Simulation summary

With PET-OMat-S (machine-learned potential), we obtain for Ni2TaZn in P4/mmm a second-order elastic constant C44 of 106.2 GPa, a νH of 0.331, a vL (polycrystal) of 4.735 km/s, a polycrystalline shear wave velocity of 2.380 km/s and a θD^el of 336.2 K.

Calculations on Al3Ti4 in P6/mmm with EAM (force field) (remark: doubtful: it relaxed to a cell whose proportions differ from the given one's by over 8%) yield a second-order elastic constant C44 of 31.02 GPa, a νH of 0.340, a vL (polycrystal) of 6.849 km/s, a polycrystalline shear wave velocity of 3.372 km/s and a θD^el of 440.4 K.

Calculations on SnZn7Ba2 in P-4m2 with PET-OMat-S (machine-learned potential) yield a second-order elastic constant C44 of 21.37 GPa, a νH of 0.338, a vL (polycrystal) of 3.126 km/s, a polycrystalline shear wave velocity of 1.545 km/s and a θD^el of 180.0 K.

With PET-OMat-S (machine-learned potential), we obtain for LaZrP2 in R-3m a second-order elastic constant C44 of 82.48 GPa, a νH of 0.257, a vL (polycrystal) of 5.628 km/s, a polycrystalline shear wave velocity of 3.220 km/s and a θD^el of 378.2 K.